r2SCAN gives LaZnGa [P63/mmc, hexagonal] an interband ε2 (0.5 eV) of 91, an interband ε2 (0.75 eV) of 31, an interband ε2 (1 eV) of 25, an interband ε2 (1.25 eV) of 24, an interband ε2 (1.5 eV) of 22 and an interband ε2 (2 eV) of 16.

r2SCAN gives Sr2Pd9Al16 [Immm] an interband ε2 (0.5 eV) of 77, an interband ε2 (0.75 eV) of 55, an interband ε2 (1 eV) of 38, an interband ε2 (1.25 eV) of 29, an interband ε2 (1.5 eV) of 23 and an interband ε2 (2 eV) of 12.